{"compound": "ordered Si1.5Ge0.5C(010) surface", "space_group": "Cm", "system": "4.7 Å thick film", "method": "PBEsol", "N(E) within ~0.2 eV of EF [states/eV per atom]": 0.359}
{"compound": "NbW3S7Se", "space_group": "P3m1", "method": "LDA", "N(E) within ~0.4 eV of EF [states/eV per atom]": 0.209}
{"compound": "WV6Ge", "space_group": "Pm-3", "system": "Zr-on-W substitution (Zr_W), 1 of 4 replaced", "method": "r2SCAN", "a-axis lattice constant [Å]": 4.807, "⟨dNN⟩ (dopant site, 12-fold coordination) [Å]": 2.738, "change in average atomic volume [%]": 1.289}
{"compound": "BiNa2Rb", "space_group": "Pmmn", "method": "r2SCAN", "heat of formation [eV per atom]": -0.50}
{"compound": "MgCu3Zn2", "system": "(10-10) film, about 11 Å thick, with Ag for the outermost Cu", "method": "SG4", "E_vac − EF [eV]": 4.14}
{"compound": "TaTi2C2N(10-10) surface", "space_group": "P-3m1", "system": "8.0 Å thick film", "method": "PBEsol", "E_vac − EF [eV]": 4.10}
{"compound": "HfZrS3Te", "space_group": "P-3m1", "system": "Cl substituting for S (site 3 of 3), 1 in 18", "method": "r2SCAN", "remark": "doubtful: it includes the strain energy of another functional's geometry", "substitution energy [eV]": -0.05}
{"compound": "Ti6Pt7Al16", "space_group": "Fm-3m", "system": "In substituting for Al (13-fold site), 1 in 16", "method": "optPBE-vdW", "N(E) within ~0.4 eV of EF [states/eV per atom]": 0.369}
{"compound": "TaNb2SiC4", "space_group": "P3m1", "system": "neutral Ta vacancy, 32-atom cell, from the pure elements", "method": "HSE06", "remark": "doubtful: it includes the strain energy of another functional's geometry", "formation energy [eV]": 4.23}
{"compound": "ordered Pt2Ge0.2Si0.8", "space_group": "P-1", "system": "As-on-Si substitution (AsSi) (site 2 of 2), 1 of 8 replaced", "method": "r2SCAN", "N(E) within ~0.4 eV of EF [states/eV per atom]": 0.240}
{"compound": "KNa2Au3AsP", "space_group": "R3m", "method": "PET-OMAD-S+D3(BJ) (machine-learned potential)", "bulk modulus B0 [GPa]": 42}
{"compound": "TaW4Ir5", "space_group": "P4/mmm", "system": "(110) surface, 3.9 Å film", "method": "v2-sregTM", "N(E) within ~0.2 eV of EF [states/eV per atom]": 0.926}
{"compound": "UB2C(001) surface", "space_group": "Pmma", "system": "12.2 Å thick film", "method": "PET-MAD-S 1.6 (machine-learned potential)", "surface energy γ [J/m2]": 2.99}
{"compound": "BaIrAl2In2", "space_group": "Pmc21", "method": "PET-OMat-S (machine-learned potential)", "modulus of rigidity (Hill average) [GPa]": 28.91, "modulus of elasticity (Hill average) [GPa]": 73.62, "largest normal-mode wavenumber at the simulation cell's Brillouin-zone center [1/cm]": 289.3, "ΔE_mix vs. Pmma BaIrIn4 and Pmma BaIrAl4 [meV/atom]": 78.59, "Poisson's ratio (Voigt–Reuss–Hill average)": 0.273, "longitudinal wave speed cL in a polycrystal [km/s]": 3.619}
{"compound": "La7Bi3N2", "space_group": "Cmmm", "system": "(010) surface, 12.7 Å film", "method": "r2SCAN", "N(E) within ~0.2 eV of EF [states/eV per atom]": 0.773}
{"compound": "Co2C", "space_group": "Pnnm", "method": "r²SCAN+rVV10", "N(E) within ~0.4 eV of EF [states/eV per atom]": 0.976}
{"compound": "Ga4BP4Sb", "system": "slab cut parallel to the (11-20) plane, thickness ≈ 8 Å, indices referred to the ordered cell", "method": "WC", "electron affinity χ [eV]": 4.29}
{"compound": "BaGaTaO5", "space_group": "C2/c", "method": "r2SCAN", "electron effective mass m* [m0]": 0.72}
{"compound": "Mo2ZnO4", "space_group": "P-1", "system": "neutral Mo vacancy (site 2 of 2), 42-atom cell, from the pure elements", "method": "PBEsol", "formation energy [eV]": 1.02}
{"compound": "MoNb2Ti", "space_group": "F-43m", "method": "PBEsol", "lowest ω_opt(Γ) (< 0 if imaginary) [1/cm]": 150.7}
{"compound": "Zn2CdBeS4", "space_group": "R3m", "system": "Sb-on-S substitution (SbS) (next to 1 Be and 3 Zn), 1 of 16 replaced", "method": "r²SCANh", "remark": "doubtful: a missing or small moment may come from starting with too little spin, or none", "theoretical widest DOS gap near the Fermi level EF [eV]": 1.398, "theoretical occupied-unoccupied gap [eV]": 0.000, "total spin magnetic moment of the cell [μ_B]": 0.000, "maximum atom-resolved spin moment [μ_B]": 0.000}
{"compound": "SnIn2Au6(100) surface", "space_group": "C2/m", "system": "8.7 Å thick film", "method": "HISS", "theoretical band gap [eV]": 0.00}
{"compound": "AlVSc2O6", "space_group": "R3", "method": "r²SCAN+rVV10", "maximum atom-resolved spin moment [μ_B]": 1.584}
{"compound": "Co3IrNb2", "space_group": "P63/mmc", "system": "neutral vacant Nb site (VNb), 36-atom host supercell", "method": "PBEsol", "N(E) within ~0.4 eV of EF [states/eV per atom]": 1.252, "near-EF spin polarization [%]": -3.32, "total spin magnetic moment of the cell [μ_B]": 3.182, "maximum atom-resolved spin moment [μ_B]": 0.268}